Crystal, System, Theory, Remark, Result
low-density amorphous structure of InGaZnO4 at 5.24 grams per cubic centimetre, "Ga atom (bonded to 4 O; 3.27 Å from the defect) at an O vacancy (charge 0; the missing O was bonded to 1 In, 1 Ga and 1 Zn; nearest metals Zn at 1.7 Å, In at 1.7 Å, Ga at 2.8 Å, In at 3.1 Å and Ga at 3.3 Å)", LAK on r²SCAN geometries, such values missed their lab check; a learned potential made the glass, quadrupole coupling C_Q of ⁷¹Ga 18.7 MHz
am-Ga2O3, "Ga atom (bonded to 5 O; to 4 O without the defect; 3.56 Å from the defect) at an O vacancy (charge +2; the missing O was bonded to 3 Ga; nearest metals Ga at 1.9 Å, Ga at 2.1 Å, Ga at 2.3 Å, Ga at 3.0 Å and Ga at 3.1 Å)", LAK on r²SCAN geometries, such values missed their lab check; a learned potential made the glass; includes a lasting rearrangement of the glass, quadrupole coupling C_Q of ⁷¹Ga 16.4 MHz
amorphous In-Ga-Zn oxide (In:Ga:Zn = 2:2:1), "Ga atom (bonded to 5 O at 1.88 to 2.08 Å), defect-free, quenched sample 6", LAK on r²SCAN geometries, such values missed their lab check; a learned potential made the glass, quadrupole coupling C_Q of ⁷¹Ga 13.7 MHz
a-InGaZnO (In:Ga:Zn = 3:1:2), "Ga atom (bonded to 4 O; 3.14 Å from the defect) at an O vacancy (charge 0; the missing O was bonded to 2 In and 1 Ga; nearest metals In at 1.5 Å, In at 1.6 Å, Ga at 2.9 Å, Ga at 3.1 Å and In at 3.4 Å)", DFT (r2SCAN), such values missed their lab check; a learned potential made the glass; it may ionize in a larger cell; includes a lasting rearrangement of the glass, quadrupole coupling C_Q of ⁷¹Ga 10.6 MHz; field-gradient asymmetry η 0.70
amorphous In-Ga mixed oxide with a molar In-to-Ga ratio of 1:5, "Ga atom (neighbours O at 1.86, 1.87 and 1.89 Å; H at 1.64 Å; nearest metal Ga at 3.22 Å; 1.64 Å from the defect) at an O vacancy holding two H (charge +2; as one H on metal and a hydroxyl; the missing O was bonded to 1 In and 3 Ga; nearest metals Ga at 1.9 Å, Ga at 2.2 Å, Ga at 2.3 Å, In at 2.5 Å and Ga at 3.6 Å)", LAK on r²SCAN geometries, such values missed their lab check; a learned potential made the glass, quadrupole coupling C_Q of ⁷¹Ga -6.8 MHz; field-gradient asymmetry η 0.85
a-InGaZnO (In:Ga:Zn = 1:3:2), "Ga atom (bonded to 4 O at 1.81 to 1.90 Å) (the lower in coupling of 2 such), no defects, quench #2", r²SCAN with semicore states, such values missed their lab check; a learned potential made the glass, quadrupole coupling C_Q of ⁷¹Ga -12.0 MHz